Simulation summary

Q: What does r²SCAN-D4/SMD//B3LYP-D4 with 12 explicit outer waters give for the aqueous-phase association [Sb(OH)3] + NH3 ⇌ [Sb(NH3)(OH)3] (remark: not checked against measurements, and ωB97M-V/SMD's mean absolute error on binding constants is 1.8 log units)?
A: The log Keq at 25 °C is -0.1.

Q: What does r²SCAN-D4/SMD//B3LYP-D4 with 12 explicit outer waters give for the ligand-exchange equilibrium [Zr(OH)2(H2O)6]²⁺ + C2H2O4 ⇌ [Zr(C2O4)(H2O)6]²⁺ + 2 H2O in water (ligand, in any protonation state: oxalate) (remark: not checked against measurements, and ωB97M-V/SMD's mean absolute error on binding constants is 1.8 log units)?
A: The log Keq at 25 °C is 7.6.